{"compound": "Nb2Mo3", "space_group": "R-3m", "method": "r²SCAN", "volume per atom [Å³/atom]": 16}
{"compound": "Pb2Mg3SnS6", "space_group": "P3m1", "method": "HSE06", "volume per atom [Å³/atom]": 22}
{"compound": "LaNi2AsN", "space_group": "Cmcm", "system": "+1.5% shear deformation between [001] and [010]", "method": "r²SCAN", "density of states within about 0.2 eV of the Fermi energy [states/eV per atom]": 0.664, "E_strained − E_unstrained [meV/atom]": 0.758, "shear stress component [GPa]": 1.108}
{"compound": "ordered Si0.5Sn0.5", "space_group": "Pm-3m", "method": "PET-OMat-S (machine-learned potential)", "ΔE (vs. P3m1 phase) [meV/atom]": 341.4}